Calculated properties

Formula; Symmetry; Method; Remark; E_mix (ref. Hf4Ni7Ge6 and Zr4Ni7Ge6, both Im-3m) [meV atom⁻¹]
Hf2Zr2Ni7Ge6; Fmmm; PBEsol; doubtful: it includes the strain energy of another functional's geometry; -0.805